DFT results

TaPd6Sb in P4/mmm was studied in DFT (PBEsol), where its near-Fermi-level density of states (DOS, window half-width ≈ 0.2 eV) equals 0.588 states/eV per atom, its polycrystalline shear modulus in the Voigt-Reuss-Hill approximation equals 66.49 GPa, its VRH Young's modulus equals 179.0 GPa, its c<sub>11</sub> equals 276.8 GPa, its c<sub>12</sub> equals 161.2 GPa and its c<sub>13</sub> equals 153.6 GPa. Within DFT (PBEsol), tetragonal NiRh<sub>5</sub>Ir<sub>4</sub> in P4/mmm (-1% uniaxial strain along [001]) is found to have a near-Fermi-level density of states (DOS, window half-width ≈ 0.2 eV) of 1.220 states/eV per atom, a ΔE vs. the undeformed cell of 1.453 meV per atom and a uniaxial stress σ (positive in tension) of -3.390 GPa. LaAg5 in F-43m was studied in DFT (PBEsol), where its near-Fermi-level density of states (DOS, window half-width ≈ 0.2 eV) equals 0.540 states/eV per atom, its polycrystalline shear modulus in the Voigt-Reuss-Hill approximation equals 29.35 GPa, its VRH Young's modulus equals 79.88 GPa, its c<sub>11</sub> equals 132.5 GPa, its c<sub>12</sub> equals 77.51 GPa and its c<sub>44</sub> equals 30.65 GPa. Within SG4, SnTe3 in P4/nmm (on the lattice of PbTe3) (remark: doubtful) is found to have a near-Fermi-level density of states (DOS, window half-width ≈ 0.2 eV) of 0.487 states/eV per atom. Within DFT (r2SCAN), Fe4PtPd3 in C2/m is found to have a near-Fermi-level density of states (DOS, window half-width ≈ 0.2 eV) of 0.585 states/eV per atom, a spin polarization near the Fermi level of -54.71 % and a maximum local spin moment of 3.179 Bohr magnetons. Within rMGGAC, rhombohedral TaS<sub>2</sub> in R-3m (at 1.5 GPa) is found to have a near-Fermi-level density of states (DOS, window half-width ≈ 0.2 eV) of 0.481 states/eV per atom. hexagonal Sn<sub>2</sub>GePb in P-6m2 (-1.6% biaxial strain in the (10-10) plane) was studied in DFT (PBEsol), where its near-Fermi-level density of states (DOS, window half-width ≈ 0.2 eV) equals 0.194 states/eV per atom, its ΔE vs. the undeformed cell equals 4.315 meV per atom and its ⟨σ<sub>∥</sub>⟩ (tension positive) equals -1.236 GPa. tetragonal Ag<sub>6</sub>Rh in I4/mmm was studied in HISS, where its near-Fermi-level density of states (DOS, window half-width ≈ 0.2 eV) equals 0.242 states/eV per atom, its spin polarization near the Fermi level equals -18.48 % and its maximum local spin moment equals 1.375 Bohr magnetons. body-centered cubic Ta was studied in hybrid DFT (HSE06), where its near-Fermi-level density of states (DOS, window half-width ≈ 0.2 eV) equals 1.022 states/eV per atom and its Fermi-surface average of v<sub>F</sub> equals 7.443 10⁵ m/s. trigonal Ni<sub>2</sub>TiSi<sub>6</sub> in P-3m1 was studied in DFT (r2SCAN), where its near-Fermi-level density of states (DOS, window half-width ≈ 0.2 eV) equals 0.360 states/eV per atom. rhombohedral AlIn<sub>2</sub>TiO<sub>6</sub> in R3 (+2% biaxial strain in the (0001) plane) was studied in DFT (r2SCAN), where its near-Fermi-level density of states (DOS, window half-width ≈ 0.2 eV) equals 0.411 states/eV per atom, its spin polarization near the Fermi level equals 92.17 %, its maximum local spin moment equals 0.732 Bohr magnetons, its ΔE vs. the undeformed cell equals 9.812 meV per atom and its ⟨σ<sub>∥</sub>⟩ (tension positive) equals 7.496 GPa. V3Zn2 in I4/mmm (+1.5% uniaxial strain along [110], other dimensions held) was studied in DFT (PBEsol), where its near-Fermi-level density of states (DOS, window half-width ≈ 0.2 eV) equals 0.741 states/eV per atom, its ΔE vs. the undeformed cell equals 1.190 meV per atom and its uniaxial stress σ (positive in tension) equals 2.727 GPa. Within r2SCAN+rVV10, rhombohedral ZnCo<sub>2</sub>RuSc<sub>4</sub> in R-3m is found to have a near-Fermi-level density of states (DOS, window half-width ≈ 0.2 eV) of 0.546 states/eV per atom. Within hybrid DFT (HSE06), cubic WRb<sub>2</sub>Br<sub>6</sub> in Fm-3m is found to have a near-Fermi-level density of states (DOS, window half-width ≈ 0.2 eV) of 1.166 states/eV per atom. Within DFT (PBEsol), tetragonal In<sub>3</sub>Sb<sub>2</sub>As in I4/mmm is found to have a near-Fermi-level density of states (DOS, window half-width ≈ 0.2 eV) of 0.549 states/eV per atom. Within MS-B86bl, monoclinic CoMnC<sub>2</sub> in Pm is found to have a near-Fermi-level density of states (DOS, window half-width ≈ 0.2 eV) of 0.488 states/eV per atom, a Fermi-surface average of v<sub>F</sub> of 3.074 10⁵ m/s, a spin polarization near the Fermi level of 23.28 % and a maximum local spin moment of 2.600 Bohr magnetons.